[LAK] (11-20)-oriented Al2NP surface (R3m), 5.2 Å film: electron affinity = 4.09 eV
[PBEsol] MgCd4O5 (I4/m), (001) surface, 9.2 Å film: electron affinity = 4.63 eV
[HSE06] Ba6PtS5 (C2/m), (010) surface, 20.1 Å film: electron affinity = 1.83 eV
[r2SCAN+rVV10] (100)-oriented TlSe-type In0.5Ga0.5Te surface, 16.5 Å film: electron affinity = 4.79 eV
[r2SCAN] Ba2Se3 (P-1), (010) surface, 4.9 Å film: electron affinity = 1.96 eV
[r2SCAN] (010)-oriented Pb2CdSeTe2 surface (Imm2), 12.4 Å film: electron affinity = 3.98 eV
[HISS] (100)-oriented MgTl2SiTe4 surface (I-42m), 4.2 Å film: electron affinity = 4.39 eV
[r2SCAN+rVV10] (010)-oriented ScAlO3 surface (P21/m), 9.7 Å film: electron affinity = 1.52 eV
[r2SCAN] Cd2Zn3SSe4 (C2), (100) surface, 13.7 Å film: electron affinity = 4.42 eV
[HSE06] (100)-oriented RbCuO2 surface (C2/c), 12.7 Å film: electron affinity = 3.22 eV
[LDA] (11-20)-oriented CaHfO3 surface (R-3), 8.3 Å film: electron affinity = 2.66 eV
[rMS-RPBEl] ScIn3GaN5 (R3m), (11-20) surface, 5.2 Å film: electron affinity = 3.72 eV
[EV93] (100)-oriented Hg2ZnO3 surface (Cmc21), 5.3 Å film: electron affinity = 3.08 eV
[PBEsol] Y5SbBi4 (Immm), (100) surface, 4.4 Å film: electron affinity = 3.79 eV
[HSE06] (100)-oriented CaTl2I4 surface (C2/m), 6.5 Å film: electron affinity = 2.89 eV
[PBEsol] (10-10)-oriented MgSc2SnO6 surface (P-3m1), 11.6 Å film: electron affinity = 3.92 eV